Calculated properties

## intermetallic AgAl<sub>5</sub> (P4/mmm, no. 123), Al-site Cd (Cd<sub>Al</sub>) (site 1 of 3), 1 of 20 replaced
r²SCAN-L results
remark: doubtful: it includes the strain energy of another functional's geometry
energy of substitution: 0.85 eV

## scandium rhodium telluride Sc<sub>6</sub>RhTe<sub>2</sub> (P31m, no. 157), neutral Sc antisite on the Te site (Sc<sub>Te</sub>), calculated in a cell of 27 atoms
WC results
density of states within about 0.4 eV of the Fermi energy: 1.044 states/eV per atom

## Cu<sub>2</sub>Ga<sub>2</sub>SeTe<sub>3</sub> (C2, no. 5), Ga-site Pb (Pb<sub>Ga</sub>), 1 of 8 replaced
r²SCAN results
cell parameter a: 13.34 Å
b lattice parameter: 5.969 Å
c: 5.968 Å
average of the 4 shortest interatomic distances from the doping site: 2.922 Å
relative change in volume per atom: 2.674 %

## RhNi3Si2 (Pmc21)
SevenNet-l3i5 (machine-learned potential) results
G<sub>Hill</sub>: 54.15 GPa
Hill Young's modulus E<sub>H</sub>: 148.4 GPa
Poisson's ratio (Voigt–Reuss–Hill average): 0.370
polycrystalline longitudinal sound velocity: 5.798 km s⁻¹
shear sound speed (polycrystalline): 2.630 km s⁻¹
Debye temperature derived from elastic moduli: 387.2 K

## (110)-oriented intermetallic ScHfZn<sub>2</sub> surface (Fm-3m, no. 225), thickness t = 6.9 Å
HSE06 results
remark: doubtful: it includes the strain energy of another functional's geometry
surface energy per unit area: 1.63 J/m^2

## barium lanthanum silicide BaLaSi<sub>2</sub> (Cmcm, no. 63)
TASK results
density of states within about 0.2 eV of the Fermi energy: 0.589 states/eV per atom

## barium fluoride Ba<sub>2</sub>F<sub>5</sub> (Ibam, no. 72), F-site Cl (Cl<sub>F</sub>) (site 2 of 3), 5% Cl substitution
optB88-vdW results
density of states within about 0.4 eV of the Fermi energy: 0.682 states/eV per atom

## LiH3O2 (C2/m), F substituting for O (3-fold site), 1 in 16
r²SCAN+D3(BJ) results
cell parameter a: 7.706 Å
b lattice parameter: 8.219 Å
c: 3.169 Å
average distance from the dopant site to its nearest neighbor: 1.765 Å
relative change in volume per atom: 6.832 %

## calcium lanthanum telluride CaLa<sub>2</sub>Te<sub>3</sub> (P-3m1, no. 164), (10-10) slab, thickness t = 11.7 Å
PBEsol results
density of states within about 0.2 eV of the Fermi energy: 0.835 states/eV per atom

## Cr2Ag2SbS6 (C2/m), (010) surface, 16.1 Å film
PBEsol results
electron affinity (EA): 4.70 eV

## Cd2ZnSe3 (Imm2), (010) surface, 12.6 Å film
PET-OMAD-S (machine-learned potential) results
surface energy per unit area: 0.34 J/m^2

## Pd<sub>7</sub>SeTe<sub>8</sub> (P3m1, no. 156), short dopant–dopant distance
r²SCAN-L results
density of states within about 0.4 eV of the Fermi energy: 0.570 states/eV per atom

## magnesium rhodium silicide Mg<sub>2</sub>Rh<sub>2</sub>Si (P4/mbm, no. 127)
LDA results
remark: doubtful: it includes the strain energy of another functional's geometry
formation energy: -0.65 eV atom⁻¹

## scheelite-type barium tungsten oxide (I4<sub>1</sub>/a, no. 88), Ba-site Bi (Bi<sub>Ba</sub>), 1 of 4 replaced
LDA+U results
net spin magnetic moment per cell: 0.992 μ_B
maximum spin magnetic moment on a single atom: 0.380 μ_B

## intermetallic Ti<sub>4</sub>AgIn<sub>3</sub> (I4/mmm, no. 139)
r²SCAN+SOC results
density of states within about 0.4 eV of the Fermi energy: 0.955 states/eV per atom

## intermetallic Ta<sub>7</sub>Mo (P2/m, no. 10), neutral Mo antisite on the Ta site (Mo<sub>Ta</sub>) (site 2 of 4), 32-atom simulation cell, Ta-rich chemical potentials
PBEsol results
defect formation enthalpy ΔH<sub>f</sub>: -0.08 eV

## intermetallic Sr<sub>3</sub>Mg<sub>2</sub>Au<sub>4</sub>Ga<sub>2</sub> (P-3m1, no. 164), neutral Ga antisite on the Mg site (Ga<sub>Mg</sub>), calculated in a cell of 33 atoms
WC results
density of states within about 0.4 eV of the Fermi energy: 0.530 states/eV per atom

## InTaO4 (C2/m), Hf substituting for Ta, 1 in 6
OFR2 results
net spin magnetic moment per cell: 1 μ_B
maximum spin magnetic moment on a single atom: 0.627 μ_B

## intermetallic HfPd<sub>2</sub>Ag (P4/mmm, no. 123), neutral H in an interstitial position (H<sub>i</sub>), calculated in a cell of 32 atoms
vdW-DF3-opt2 results
density of states within about 0.4 eV of the Fermi energy: 0.370 states/eV per atom

## copper(II) tantalate (CuTa<sub>2</sub>O<sub>6</sub>) (P-1, no. 2), (100) slab, thickness t = 10.9 Å
LDA+U results
remark: not the ground state
magnetic moment per atom: 0.11 μ_B/atom

## SrLaCa<sub>2</sub>Au<sub>4</sub>Ga<sub>4</sub> (C2/m, no. 12)
PBEsol results
density of states within about 0.4 eV of the Fermi energy: 0.599 states/eV per atom
E<sub>mix</sub> (ref. SrCaAu<sub>2</sub>Ga<sub>2</sub> and LaCaAu<sub>2</sub>Ga<sub>2</sub>, both P-3m1): 5.722 meV atom⁻¹

## titanium indium nitride Ti<sub>3</sub>InN (C2/m, no. 12), (100) slab, thickness t = 13.3 Å
HSE06 results
vacuum work function: 3.88 eV

## BaSr3Pd2Au (R3m)
PET-OMAD-S (machine-learned potential) results
formation energy: -0.48 eV atom⁻¹

## Sc6Rh5Ge (Immm), neutral Rh vacancy (site 1 of 3), 24-atom cell, from the pure elements
PBEsol results
defect formation enthalpy ΔH<sub>f</sub>: 1.88 eV